First-principles data

rhombohedral SrLa2Ni in R3m, rhombohedral | r2SCAN | states at the Fermi level: 0.96 per eV per atom
monoclinic Y2RhGa in P21/m, monoclinic | r2SCAN | field gradient Vzz (Rh): 9.31 ×10²¹ V/m² | field gradient's asymmetry (Rh): 0.61 | field gradient Vzz (Ga): 6.62 ×10²¹ V/m² | field gradient's asymmetry (Ga): 0.15 | quadrupole coupling size (Ga): 27.4 MHz | highest NQR line (Ga): 13.7 MHz
monoclinic Cu3SiSeS3 in Cm, monoclinic | r2SCAN (remark: metallic, and in good metals electrons carry most of the heat) | bulk over shear modulus: 2.70 | longitudinal sound speed: 5.34 km/s | transverse sound speed: 2.66 km/s | mean sound speed: 2.98 km/s | Debye temperature: 338 K | minimum lattice thermal conductivity: 0.86 W/(m K)
tetragonal KTlCdF4 in I4mm, tetragonal | HSE06 | calculated band gap: 5.15 eV
orthorhombic CaBiO2I in Cmcm, orthorhombic | r2SCAN | calculated least direct gap slope with log volume: -2.98 eV | hydrostatic bulk modulus: 40.7 GPa
monoclinic Al3BN4 in Cm, monoclinic | r2SCAN | density: 3.30 g/cm³
K3(B12H12)I in R-3m | r2SCAN | mean Bader basin volume (K): 22.7 Å³ | mean Bader basin volume (B): 6.8 Å³ | mean Bader basin volume (H): 11.1 Å³ | mean Bader basin volume (I): 51.6 Å³
TiCoPtIn in F-43m | r2SCAN | electrons per atom (filled shells, Ti 3d): 2.9 | band centre from the Fermi level (filled shells, Ti 3d): -2.33 eV | electrons per atom (filled shells, Co 3d): 7.8 | band centre from the Fermi level (filled shells, Co 3d): -2.44 eV | electrons per atom (filled shells, Pt 5d): 8.9 | band centre from the Fermi level (filled shells, Pt 5d): -4.23 eV